Si(111), with one H on each top Si atom, etch step (*Si)SiH(OH)2 + HF(g) → *SiH + SiHF(OH)2(g) (HF breaking the last Si-Si back bond), 1.15 nm² cell | r2SCAN+rVV10 (remark: its k-points omit Γ, so the gap may be too wide) | highest occupied level of the slab relative to the vacuum level before reaction -4.89 eV | vacuum-referenced lowest unoccupied eigenvalue of the slab prior to the step -3.46 eV | slab HOMO energy vs. vacuum after reaction, with any gas-phase product removed -5.05 eV
H-terminated Si₀.₅Ge₀.₅(100)-(2×1) with one H per dimer atom, etch step (*Si)Si(OH)3 + H2O(g) + H2O(g) → *SiH + H2O(g) + Si(OH)4(g) (H2O breaking the last Si-Si back bond, with a second H2O as the proton's relay; once the site has reacted with 2 H2O), initial-state bond distances at the Si site: 1.63, 1.64 and 1.65 Å to O, 2.36 Å to another Si, with the 2.36 Å bond breaking, surface cell of 1.22 nm² | r2SCAN+rVV10 (remark: its k-points omit Γ, so the gap may be too wide; one random arrangement of the alloy) | highest occupied level of the slab relative to the vacuum level before reaction -5.15 eV | vacuum-referenced lowest unoccupied eigenvalue of the slab prior to the step -3.36 eV
α-quartz SiO2(0001) with 9.7 geminal silanols per nm², etch step (*O)Si(OH)3 + H2O(g) → *OH + Si(OH)4(g) (H2O breaking the last Si-O back bond, with a neighbouring group of the surface as the proton's relay; once the site has reacted with 1 H2O), 1.44 nm² cell | r2SCAN+rVV10 | slab HOMO energy vs. vacuum after reaction, with any gas-phase product removed -8.13 eV | vacuum-aligned lowest unoccupied level of the product slab, free of gaseous products -1.89 eV | change in outward dipole moment per cell after the reaction step and removal of any gaseous product, relative to the surface before the step -0.20 e Å
NH₂/NH-terminated β-Si₃N₄(0001) (6.0 NH₂/nm², 6.0 NH/nm²), etch step (*N)2(*NH)Si(OH) + HF(g) + H2O(g) → (*N)2(*NH)SiF + H2O(g) + H2O(g) (HF replacing OH, with H2O as the proton's relay), simulation cell of 1.50 nm² | r2SCAN+rVV10 | highest occupied level of the slab relative to the vacuum level before reaction -4.49 eV | vacuum-referenced lowest unoccupied eigenvalue of the slab prior to the step -0.58 eV | slab HOMO energy vs. vacuum after reaction, with any gas-phase product removed -4.42 eV | vacuum-aligned lowest unoccupied level of the product slab, free of gaseous products -0.57 eV
bare buckled-dimer Ge(100), p(2×2) cell, following HCl adsorption to 1.6 × 10¹⁴ molecules cm⁻², surface area of 1.28 nm² per cell | HSE06//r2SCAN+rVV10 (remark: r2SCAN+rVV10 missed its lab check on level shifts) | E_VBM − E_vac of the slab -5.69 eV | E_CBM − E_vac of the slab -4.59 eV
fluorinated α-Al₂O₃(0001) (15.3 bridging F/nm²) after adsorption of 4.4 HF/nm², surface area of 1.37 nm² per cell | r2SCAN+rVV10 (remark: a rebuilt layer, which a real surface needn't reach) | E_VBM − E_vac of the slab -8.27 eV | E_CBM − E_vac of the slab -1.46 eV
O-adsorbed diamond(100) (θ = 1.0 O/nm², clean starting surface: 2×1, symmetric dimers), surface area of 1.01 nm² per cell | r2SCAN+rVV10 (remark: r2SCAN+rVV10's magnetism here may be an artefact; this method missed its lab check on level shifts) | E_VBM − E_vac of the slab -6.10 eV | E_CBM − E_vac of the slab -4.21 eV